According to HSE06 hybrid DFT, LaYPt4Ni6 in Immm (remark: doubtful: the run may have ended in a false, metastable or unconverged electronic or spin state) has a formation enthalpy of -0.68 eV per atom.
According to HSE06 hybrid DFT, ZnCd2S3 in Cc, no. 9 has a formation enthalpy of -0.80 eV per atom.
According to DFT (PBEsol), Ag2Mo5 in I4/mmm, no. 139 has a formation enthalpy of 0.27 eV per atom.
At the DFT (PBEsol) level, Mg2Sr3BaSi4O14 in Cm, no. 8 shows a formation enthalpy of -3.08 eV per atom.
At the r2SCAN meta-GGA level, Pt10MoTa5 in Immm, no. 71 shows a formation enthalpy of -0.62 eV per atom.
According to PET-OMAD-S (machine-learned potential), GaAg2Ca3 in P4/mmm, no. 123 has a formation enthalpy of -0.34 eV per atom.
At the HSE06 hybrid DFT level, Zr2Pt2AlBi in I-42d (remark: doubtful: it includes the strain energy of another functional's geometry) shows a formation enthalpy of -1.11 eV per atom.
According to HSE06 hybrid DFT, Rh4Sc4Y5 in I4/m, no. 87 (remark: doubtful: it includes the strain energy of another functional's geometry) has a formation enthalpy of -0.72 eV per atom.
At the DFT-LDA level, Pd3FeTi4 in P4/mmm, no. 123 (remark: doubtful: it includes the strain energy of another functional's geometry) shows a formation enthalpy of -0.54 eV per atom.
According to WC, Sc2SbS in Pnma, no. 62 (remark: doubtful: it includes the strain energy of another functional's geometry) has a formation enthalpy of -1.56 eV per atom.
According to rVV10, CdSrAsI in R-3m, no. 166 has a formation enthalpy of -1.15 eV per atom.
According to r2SCAN meta-GGA, RhLaSi in P213, no. 198 has a formation enthalpy of -1.06 eV per atom.
According to HSE06 hybrid DFT, TiIrO4 in Pmn21 (remark: doubtful: it includes the strain energy of another functional's geometry) has a formation enthalpy of -1.93 eV per atom.
At the SOGGA level, Al8Ni2Rh4RuIr in Imm2, no. 44 (remark: doubtful: it includes the strain energy of another functional's geometry) shows a formation enthalpy of -0.90 eV per atom.
At the r²SCAN+SOC level, PtZr2Si2 in P4/mbm, no. 127 shows a formation enthalpy of -1.08 eV per atom.
At the DFT (PBEsol) level, Ta6InSn in Pm-3 shows a formation enthalpy of 0.02 eV per atom.